First-principles data

Within r2SCAN on r2SCAN+rVV10 geometries, a surface Rh atom (bonded to 9 Rh, and to O of the adsorbate; 0.1 Å above the adsorbate-free surface's top heavy atom) beside reacted HCOOH (split into CHO2 (on Rh) and H (on Rh)) on clean Rh(111) (coverage 1.01 per nm²) (remark: other products may be lower) is found to have a net Bader charge of the rhodium atom in the ground state of 0.17 e and a Rh Bader charge (core-hole state, incl. hole charge) of 0.03 e.